Simulation summary

compound	space group	functional	remark	formation energy from the elements [eV atom⁻¹]
Au5 V1	P2/m, #10	vdW-DF2	doubtful: it includes the strain energy of another functional's geometry	0.2
Zn2Y2Cu2As3P	Cm	r2SCAN+D3(BJ)	-	-0.8
Ga1 La2 Pd1	Amm2, #38	r²SCAN	-	-0.7
Mo5Pt3	Cmmm	LDA	doubtful: it includes the strain energy of another functional's geometry	-0.2
O2 Pd1 Ru1	R3̄m, #166	PBEsol	-	-0.6
Co1 Ni1 P4 W2	P3̄m1, #164	rev-vdW-DF2	-	-0.5
Pb2 S1 Se3 Zn2	Pm, #6	PBEsol	-	-0.5
FrInSe2	R-3m	PBEsol	-	-0.8
P4 Si3	P6₃/m, #176	PBEsol	-	0.1
Rh1 W1 Zr2	P4/mmm, #123	HSE06	-	-0.4
C2 N2 Ta1 Ti3	P3m1, #156	PET-OMAD-S (machine-learned potential)	-	-1.0
Al1 As1 B3 N3	R3m, #160	RPA@r2SCAN	-	-0.5